DFT results

r²SCAN run on CuHf4S8 (space group F-43m) finished: interband contribution to ε2 at 3 eV = 7.5, interband contribution to ε2 at 5 eV = 4.4